Within r²SCAN, Sr₂Ca₃N₆ (strontium calcium nitride) (space group #12) is found to have a highest magnetic moment on any atom of 0.08 Bohr magnetons, a μ0M of 0.05 T, an absolute spin polarisation at the Fermi level of 45 % and an E(lowest non-FM order) − E(FM) of 1 meV per magnetic atom.
Within r2SCAN+U, Y₂FeSnO₇ (yttrium iron tin oxide) (space group #12) is found to have a highest magnetic moment on any atom of 3.95 Bohr magnetons, a μ0M of 0.35 T and an E(lowest non-FM order) − E(FM) of 11 meV per magnetic atom.